At the r2SCAN meta-GGA level, tetragonal MgRh2Ga (P4/mmm, no. 123) shows a heat of formation of -0.72 eV atom⁻¹.

At the r2SCAN meta-GGA level, HfNiIrIn (F-43m) shows an interband part of Im ε(ω) at a photon energy of 3 eV of 15 and an interband part of Im ε(ω) at a photon energy of 5 eV of 13.